Formula	Space group	System	Functional	Smallest ħω of the three localized He modes in a rigid host lattice [meV]	ħω_2 of He in the frozen host (ω_1 ≤ ω_2 ≤ ω_3) [meV]	ħω_max of the three He modes (fixed host) [meV]
hexagonal VSi₂ (vanadium disilicide)	P6₂22	interstitial He atom (Heᵢ), energetically preferred site, He with 1 V and 2 Si neighbors	r2SCAN meta-GGA	66	87	93
Ti2N	P42/mnm	He trapped at a vacancy of Ti, He next to 3 N	r2SCAN meta-GGA	29	62	86